GaAl3N4 (space group Cm), (010) surface, 7.8 Å film by DFT (PBE) -> ionization potential 5.67 eV
RbCl (rubidium chloride) (space group Pm-3m, No. 221), (110) facet, 11.0 Å film by PBEsol+D3 -> ionization potential 5.12 eV
CdCl4Mn, free-standing 2D crystal by DFT (PBE) -> ionization potential 6.20 eV
HgPbSe2 (space group R3m, No. 160), free-standing 2D crystal, 3 layers by PBEsol+D3 (remark: doubtful) -> ionization potential 5.83 eV
BP (space group P-6m2), sheet, 1 layer by DFT-LDA -> ionization potential 5.47 eV
HfSnO4 (space group Pnc2), (010) surface, 9.8 Å film by r2SCAN meta-GGA -> ionization potential 7.94 eV
In2SeTe (space group R3m, No. 160), free-standing 2D crystal, 3 layers by HSE06 hybrid DFT (remark: doubtful) -> ionization potential 5.16 eV
Al6C3S2Se, (10-10)-cut slab, about 10 Å thick ({11-20} on the underlying hexagonal axes), with In for the outermost Al by SCAN -> ionization potential 4.68 eV
Si2GeSn (space group P3m1), (11-20) surface, 4.1 Å film, hydrogen-capped by DFT (PBE) -> ionization potential 5.45 eV
m-hafnium(IV) oxide, (010) facet, 7.7 Å film by revPBE -> ionization potential 3.50 eV
BrCd2ClH2O2 (space group P3m1, No. 156), (11-20) facet, 9.2 Å film by r2SCAN meta-GGA -> ionization potential 7.10 eV
4H-plumbous iodide, free-standing 2D crystal, 3 layers by DFT-LDA -> ionization potential 6.13 eV
Ga3In3S3SeTe2, free-standing 2D crystal by DFT (PBEsol) (remark: doubtful) -> ionization potential 5.59 eV
Pb3S2Se (space group Immm, No. 71), (010) facet, 9.0 Å film by r2SCAN+rVV10 -> ionization potential 4.59 eV
Pb4S2SeTe (space group C2/m, No. 12), (100) facet, 21.1 Å film by r2SCAN meta-GGA -> ionization potential 5.24 eV
GaAlN2 (space group P4/mmm), (110) surface, 10.4 Å film by HSE06@PBE -> ionization potential 5.10 eV
K3P (tripotassium phosphide) (space group P6_3/mmc, No. 194), (0001) facet, 15.2 Å film by DFT (PBEsol) -> ionization potential 2.11 eV
AsSbSe2Te (space group R3m), sheet, 3 layers by PBE+D3 (remark: doubtful) -> ionization potential 5.23 eV
Mg3ZnO4 (space group P3m1), (11-20) surface, 4.9 Å film by HSE06@PBE -> ionization potential 6.75 eV
GaAlO3, sheet by r2SCAN+rVV10 (remark: doubtful) -> ionization potential 8.90 eV
Na3AsS4 (sodium tetrathioarsenate) (space group I-43m, No. 217), (001) facet, 17.5 Å film by DFT (PBEsol) -> ionization potential 5.93 eV
Y2O2Te (yttrium oxytelluride) (space group I4/mmm, No. 139), (100) facet, 3.9 Å film by DFT (PBEsol) -> ionization potential 4.49 eV
ClGaTe (space group Pnnm, No. 58), free-standing 2D crystal, 2 layers by SCAN -> ionization potential 6.80 eV
Al4AsGaSb4 (space group P1, No. 1), (010) facet, 6.5 Å film by r2SCAN meta-GGA -> ionization potential 5.19 eV
LaScTe3 (space group P3m1, No. 156), free-standing 2D crystal, 1 layer by HSE06 hybrid DFT (remark: doubtful) -> ionization potential 5.28 eV
GeSn (space group R-3m, No. 166), (0001) facet, 7.1 Å film, hydrogen-capped by DFT (PBEsol) -> ionization potential 4.58 eV
m-zirconium(IV) oxide, (010) facet, 5.2 Å film by DFT-LDA -> ionization potential 4.04 eV
orthorhombic magnesium silicon nitride, (010) facet, 6.5 Å film by PBE+D3(BJ) -> ionization potential 5.54 eV
alpha-lithium aluminium oxide (space group R-3m, No. 166), (11-20) facet, 14.0 Å film by DFT (PBEsol) -> ionization potential 5.84 eV
InN4Sc3 (space group R-3m, No. 166), (11-20) facet, 6.4 Å film by DFT (PBE) -> ionization potential 3.98 eV
periclase (magnesium monoxide), (001) facet, 8.4 Å film by r2SCAN meta-GGA -> ionization potential 5.45 eV [measured: MgO (Fm-3m): ionisation energy 9.1 eV (UPS)]
As2Se3 (space group C2/m), sheet, 1 layer by DFT-LDA -> ionization potential 5.37 eV